First-principles data

crystal & case & method & (2+/+) double donor level above the valence band [eV] & (2+/+) double donor level below the conduction band [eV] \\
\hline
4H-silicon carbide & sulfur substitutional on carbon (S_C), at the h site of C, total magnetic moment 0 μ_B for q = +2 and 1 μ_B for q = +1 & HSE & 2.59 & 0.55 \\